Calculated properties

ZnNaSb [P4/nmm] (+1.5% biaxial strain in the (001) plane) was studied in MACE-MPA-0 (machine-learned potential), where its strain energy equals 1.897 meV atom⁻¹ and its mean biaxial stress (tension positive) equals 0.787 GPa.

Within Stillinger-Weber (force field), Zn3S2Se [P6_3mc] (at 8 GPa) is found to have an average volume per atom of 19 Å³/atom.